MoAl5 intermetallic (space group R-3c, rhombohedral) | MS-B86bl | density of states within about 0.4 eV of the Fermi level 0.254 states/eV per atom
Hf4PtPd intermetallic (space group P4/mmm, tetragonal), Al substituting for Pt, 1 of 4 replaced | PBEsol | density of states within about 0.4 eV of the Fermi level 0.640 states/eV per atom
Zr2Ti2VN5 (space group R-3m) | HSE06 | density of states within about 0.4 eV of the Fermi level 0.376 states/eV per atom
ruthenium manganese sulfide RuMn3S6 (space group R-3, rhombohedral) | PBEsol (remark: not the ground state) | density of states within about 0.4 eV of the Fermi level 0.553 states/eV per atom | spin polarisation near the Fermi level -12.74 % | largest spin moment on one atom 2.308 μB
Sc5AsSe4 (space group Immm), neutral As-on-Se antisite (site 1 of 2), 30-atom cell | HSE06 | density of states within about 0.4 eV of the Fermi level 0.430 states/eV per atom
WPt6Au intermetallic (space group P4/mmm, tetragonal), Pd substituting for Au, 1 of 4 replaced | MS-B86bl | density of states within about 0.4 eV of the Fermi level 0.756 states/eV per atom
CaMnIn5 (space group P4/mmm), neutral In vacancy (12-fold site), 28-atom cell | r2SCAN | density of states within about 0.4 eV of the Fermi level 0.420 states/eV per atom | net spin moment of the cell 0.000 μB | largest spin moment on one atom 3.880 μB
Ni3In intermetallic (space group P63/mmc, hexagonal), Mo substituting for In, 1 of 6 replaced | HSE06 | density of states within about 0.4 eV of the Fermi level 0.359 states/eV per atom | spin polarisation near the Fermi level -3.16 % | net spin moment of the cell 4.748 μB | largest spin moment on one atom 0.771 μB
RuIr5 intermetallic (space group Cmmm, orthorhombic), neutral Ru monovacancy, simulation box of 36 atoms | PBEsol | density of states within about 0.4 eV of the Fermi level 0.941 states/eV per atom
ordered ScAs0.5Sb0.5 (space group R-3m, rhombohedral), Te substituting for Sb, 1 of 7 replaced | mTASK | density of states within about 0.4 eV of the Fermi level 0.146 states/eV per atom
MnRh2Ga intermetallic (space group Fm-3m, cubic), Co substituting for Mn, 1 of 8 replaced | r2SCAN | density of states within about 0.4 eV of the Fermi level 0.474 states/eV per atom | spin polarisation near the Fermi level 46.46 % | net spin moment of the cell 35.08 μB | largest spin moment on one atom 3.889 μB
tantalum niobium tungsten sulfide TaNb2WS8 (space group Pmm2, orthorhombic), O substituting for S (next to 1 Nb and 2 Ta), 1 of 16 replaced | rVV10 | density of states within about 0.4 eV of the Fermi level 0.541 states/eV per atom
Ag9Cu (space group Pmmm), neutral B interstitial, 40-atom cell | r2SCAN+SOC | density of states within about 0.4 eV of the Fermi level 0.261 states/eV per atom
Ta3In2Se6 (space group C2) | r2SCAN | density of states within about 0.4 eV of the Fermi level 0.298 states/eV per atom
Ca3Cu2Ga9 intermetallic (space group Immm, orthorhombic), Si substituting for Ga (6-fold site), doped with 11.1% silicon | PBEsol | density of states within about 0.4 eV of the Fermi level 0.315 states/eV per atom
titanium platinum nickel silicide TiPt4Ni3Si8 (space group Pm, monoclinic), Au substituting for Pt (site 2 of 4), 1 of 8 replaced | LDA | density of states within about 0.4 eV of the Fermi level 0.437 states/eV per atom